Relaxed structures from a DFT study of AlI adsorbed on Al/Cu-terminated θ-CuAl2(101)

They can include metastable forms and reference structures, such as a clean host or a free molecule. Learned potentials proposed many of the starting structures, and made any amorphous part.

A slab (Al49Cu24I), relaxed in rev-vdW-DF2 with the first 30 atoms held:
74
Lattice="12.0884 0 0 -3.0221 11.6434 0 0 0 22.5" pbc="T T F"
Al 3.979 2.763 6
Al 10.023 2.763 6
Al 0.957 6.644 6
Al 7.001 6.644 6
Al -2.065 10.525 6
Al 3.979 10.525 6
Cu 0 1.254 6.348
Cu 6.044 1.254 6.348
Cu 3.022 5.135 6.348
Cu 9.066 5.135 6.348
Cu 0 9.016 6.348
Cu 6.044 9.016 6.348
Al 0.957 3.626 6.696
Al 7.001 3.626 6.696
Al 3.979 7.507 6.696
Al 10.023 7.507 6.696
Al 0.957 11.388 6.696
Al 7.001 11.388 6.696
Al 2.065 1.235 7.896
Al 8.11 1.235 7.896
Al -0.957 5.116 7.896
Al 5.088 5.116 7.896
Al 2.065 8.997 7.896
Al 8.11 8.997 7.896
Cu 3.022 3.607 8.244
Cu 9.066 3.607 8.244
Cu 0 7.488 8.244
Cu 6.044 7.488 8.244
Cu 3.022 11.369 8.244
Cu 9.066 11.369 8.244
Al 5.075 2.085 8.617
Al 11.126 2.079 8.587
Al 2.038 5.955 8.602
Al 8.09 5.964 8.588
Al -0.974 9.846 8.591
Al 5.064 9.837 8.589
Al 10.023 7.448 9.742
Al 7.012 11.32 9.739
Al 0.962 3.571 9.777
Al 7.015 3.583 9.76
Al 3.992 7.445 9.761
Al 0.963 11.333 9.763
Cu 9.058 2.034 10.118
Cu 3.008 2.05 10.154
Cu -0.028 5.911 10.162
Cu 6.036 5.93 10.16
Cu 3.005 9.807 10.152
Cu 9.054 9.809 10.15
Al 10.038 4.392 10.414
Al 0.972 0.502 10.513
Al 7.013 0.507 10.522
Al 3.961 4.392 10.501
Al 0.96 8.252 10.51
Al 7.007 8.261 10.504
Al 11.081 1.98 11.648
Al -0.996 9.764 11.648
Al 5.054 2.019 11.678
Al 1.996 5.86 11.67
Al 8.061 5.86 11.718
Al 5.034 9.743 11.651
Cu 3.051 0.436 12.041
Cu 9.085 0.413 12.001
Cu 6.013 4.318 12.021
Cu 3.026 8.178 12.031
Cu 9.074 8.194 12.024
Cu -0.048 4.296 12.11
Al 1.695 2.554 12.349
Al 7.797 2.645 12.302
Al -1.313 6.481 12.318
Al 1.667 10.287 12.339
Al 7.696 10.278 12.34
Al 4.661 6.395 12.369
Al 9.872 4.082 13.378
I 9.783 4.071 15.908

A slab (Al49Cu24I), relaxed in rev-vdW-DF2 with the first 30 atoms held:
74
Lattice="12.0884 0 0 -3.0221 11.6434 0 0 0 22.5" pbc="T T F"
Al 3.979 2.763 6
Al 10.023 2.763 6
Al 0.957 6.644 6
Al 7.001 6.644 6
Al -2.065 10.525 6
Al 3.979 10.525 6
Cu 0 1.254 6.348
Cu 6.044 1.254 6.348
Cu 3.022 5.135 6.348
Cu 9.066 5.135 6.348
Cu 0 9.016 6.348
Cu 6.044 9.016 6.348
Al 0.957 3.626 6.696
Al 7.001 3.626 6.696
Al 3.979 7.507 6.696
Al 10.023 7.507 6.696
Al 0.957 11.388 6.696
Al 7.001 11.388 6.696
Al 2.065 1.235 7.896
Al 8.11 1.235 7.896
Al -0.957 5.116 7.896
Al 5.088 5.116 7.896
Al 2.065 8.997 7.896
Al 8.11 8.997 7.896
Cu 3.022 3.607 8.244
Cu 9.066 3.607 8.244
Cu 0 7.488 8.244
Cu 6.044 7.488 8.244
Cu 3.022 11.369 8.244
Cu 9.066 11.369 8.244
Al 5.082 2.077 8.588
Al 11.12 2.085 8.618
Al 2.044 5.963 8.589
Al 8.084 5.955 8.602
Al -0.979 9.837 8.589
Al 5.07 9.847 8.591
Al 3.977 7.447 9.739
Al 0.968 11.32 9.739
Al 0.972 3.582 9.762
Al 7.005 3.57 9.775
Al 10.036 7.445 9.76
Al 7.007 11.332 9.762
Cu 3.015 2.033 10.12
Cu 3.009 9.809 10.15
Cu 9.051 2.049 10.154
Cu -0.01 5.929 10.16
Cu 6.019 5.912 10.161
Cu 9.05 9.807 10.151
Al 3.999 4.39 10.41
Al 0.969 0.506 10.522
Al 7.014 0.502 10.517
Al 10.003 4.391 10.502
Al 0.963 8.258 10.505
Al 7.004 8.252 10.511
Al 5.033 1.982 11.658
Al 11.099 2.017 11.677
Al 2.018 5.856 11.714
Al 8.04 5.861 11.673
Al -1.01 9.741 11.651
Al 5.047 9.761 11.65
Cu 3.04 0.41 12.001
Cu 9.095 0.435 12.041
Cu -0.034 4.316 12.022
Cu 3.029 8.191 12.023
Cu 9.071 8.178 12.032
Cu 5.997 4.295 12.107
Al 1.753 2.645 12.304
Al 7.739 2.552 12.35
Al 4.734 6.483 12.312
Al 1.651 10.274 12.34
Al 7.713 10.288 12.338
Al -1.382 6.396 12.368
Al 3.832 4.082 13.371
I 3.748 4.065 15.901
